Calculated properties

v2-sregTM gives a 2D sheet of BiSiTe$_3$ a CBM depth below vacuum of 3.92 eV.